When a germanium–vacancy defect pair (Ge(Si)–V(O)) in alpha-quartz SiO2 in P3221, trigonal (charge +1, spin 1/2, about C1 symmetry, nucleus: Si with 4 O at 1.58 to 1.81 Å, part of the defect, 4.37 Å from the atom with the most spin) is calculated with DD-PBE0 on HSE06 geometries (remark: this charge is never the stable one; the isotropic part lacks core polarization), the Si-29 contact hyperfine constant is 0.19 MHz and the anisotropic HF interaction constant b for ²⁹Si (defined by A∥ = a + 2b) is -0.26 MHz.
When the gas-phase dissociative ionization e⁻ + WFCl2 → WFCl⁺ + Cl + 2 e⁻ is calculated with PBE0-D3(BJ)//ωB97X-D3(BJ) (remark: not checked against measurements), the reaction threshold energy from thermochemistry at 0 K is 12.53 eV.
We ran DFT-r2SCAN on Al in Fm-3m, cubic ([100] tensile test at a constant confining pressure of 8 GPa, other stresses relaxed, stress and strain measured from the hydrostatically compressed state) (remark: past the first instability in r2SCAN) and found that its minimum Al–Al distance at maximum stress among atoms that are neighbors in the unstrained crystal is 2.61 Å and its length of the longest original Al–Al bond at the stress maximum is 3.21 Å.
We ran HSE06 on r2SCAN geometries on a Ga atom (neighbours O at 1.84, 1.92, 1.97 and 2.02 Å; H at 1.71 Å; nearest metal Ga at 2.87 Å; 1.7 Å from the defect) at an O vacancy holding one H (charge +1; as H on metal; the missing O was bonded to 3 Ga; nearest metals Ga at 1.7 Å, Ga at 1.9 Å, Ga at 2.5 Å, Ga at 3.1 Å and Ga at 3.5 Å) in amorphous-phase Ga2O3 (remark: such values missed their lab check; a learned potential made the glass; the sign means little, as η is near 1) and found that its ⁷¹Ga NMR quadrupolar coupling parameter C_Q is 14.6 MHz and its quadrupole asymmetry parameter η is 0.97.
We ran ωB97M-V//ωB97X-D3(BJ) on the gas-phase dissociative ionization e⁻ + ZnEt(NMe2) → Zn(NMe2) + C2H5⁺ + 2 e⁻ (remark: not checked against measurements) and found that its reaction threshold energy from thermochemistry at 0 K is 10.98 eV.
When the reaction MoO2(acac)2 → MoO(acac)2* + O* (with further changes of bonds; MoO2(acac)2 = bis(acetylacetonato)dioxomolybdenum) on clean TiSi2(001) with the C54 structure (1.57 nm² supercell) is calculated with RPBE//r2SCAN+rVV10 (remark: not checked against measurements; its electronic state is in doubt; other bonds change too; the slab has a lower form), the E(adsorbed products) − E(separated reactants) is -3.17 eV.
We ran ωB97X-D3(BJ) on gaseous Ta(NH2) (name: amidotantalum) and found that its harmonic wavenumber of normal mode 1 of 6 in order of increasing frequency is 551 cm^-1, its harmonic wavenumber of normal mode 2 of 6 in order of increasing frequency is 581 cm^-1, its harmonic wavenumber of normal mode 3 of 6 in order of increasing frequency is 694 cm^-1, its harmonic wavenumber of normal mode 4 of 6 in order of increasing frequency is 1565 cm^-1, its harmonic wavenumber of normal mode 5 of 6 in order of increasing frequency is 3517 cm^-1 and its harmonic wavenumber of normal mode 6 of 6 in order of increasing frequency is 3605 cm^-1.
We ran transition-state theory on rev-vdW-DF2//r2SCAN+rVV10 on the reaction GeCl2(g) + H* → GeHCl2* (insertion in a surface bond) at a surface Si atom on H-terminated Si(001)-(2×1) (2.36 nm² supercell) (remark: not checked against measurements) and found that its base-10 logarithm of the forward reaction rate (s⁻¹ per vacant site) for the gaseous reactant at 1 Torr and 400 °C is -3.8, its base-10 logarithm of the forward reaction rate (s⁻¹ per vacant site) for the gaseous reactant at 1 Torr and 600 °C is -2.6, its base-10 logarithm of the forward reaction rate (s⁻¹ per vacant site) for the gaseous reactant at 1 Torr and 800 °C is -1.8, its base-10 logarithm of the forward reaction rate (s⁻¹ per vacant site) for the gaseous reactant at 1 Torr and 1000 °C is -1.2, its log10 of the first-order rate constant in s⁻¹ for barrier crossing from the adsorbed state at 400 °C is 3.7 and its log10 of the first-order rate constant in s⁻¹ for barrier crossing from the adsorbed state at 600 °C is 5.7.
We ran r2SCAN+rVV10 on the reaction N-H* + MoCl5 → N-MoCl4* + HCl at a full inhibitor layer of benzoic acid (bound by PhCOOH + NH2* → C7H5O2* + NH3; 4.3 per nm²), less one molecule per cell, on amorphous Si3N4, surface groups: 4.3 NH2/nm² + 4.3 NH/nm² (1.16 nm² supercell) (remark: not checked against measurements; its edge-sharing tetrahedra may be unusually reactive; one patch of a glass that a learned potential made; the slab has a lower form) and found that its ΔE_TS (vs. separated reactants) is 1.32 eV, its activation energy E_a referenced to the adsorbed state is 2.00 eV, its ΔE_TS, inhibited minus uninhibited surface, each at its best site is 2.31 eV, its E(adsorbed products) − E(separated reactants) is 0.88 eV and its reaction energy between isolated reactants and isolated products is 0.07 eV.
We ran rev-vdW-DF2 on S-site Sn in free-standing 2H-WS2 single layer (remark: such values missed their lab check) and found that its (-/2-) thermodynamic transition level above the valence band edge is 2.32 eV, its (-/2-) thermodynamic transition level below the conduction band edge is -0.46 eV and its (-1/-2) charge transition level relative to the vacuum level is -3.61 eV.
We ran r2SCAN+rVV10 on hydroxylated α-Al2O3(0001) (15.3 bridging OH per nm²) with adsorbed Pt(PF3)4 (0.73 intact molecules per nm²) and found that its energy cost of deforming the surface to its adsorbed geometry is 0.03 eV, its deformation energy of the adsorbate is 0.03 eV, its ΔE_int of the deformed adsorbate and slab is -0.84 eV and its nonlocal correlation contribution to the adsorption energy (dispersion) is -0.53 eV.
When an O atom (bonded to 1 In, 1 Ga and 1 Zn; 2.70 Å from the defect) (the higher in coupling of 2 such) at an O vacancy holding one H (charge -1; as H on metal; the missing O was bonded to 1 In and 2 Ga; nearest metals Ga at 1.6 Å, Ga at 1.8 Å, In at 2.3 Å, Zn at 3.2 Å and Zn at 3.2 Å) in reduced-density amorphous InGaZnO4 (ρ = 4.75 g cm⁻³) is calculated with LAK on r2SCAN geometries (remark: such values missed their lab check; a learned potential made the glass; metals trap two of the electrons, and in HSE06 such forms are almost never as stable as charge +1), the ¹⁷O NMR quadrupolar coupling parameter C_Q is 4.82 MHz.